Calculated properties

epsilon-indium monoselenide in #187 | vdW-DF3-opt2 | lowest zone-center optical phonon frequency (negative if imaginary): 18.77 cm^-1
Y4RuAg3 in P4/mmm | r2SCAN-L | formation enthalpy: -0.32 eV per atom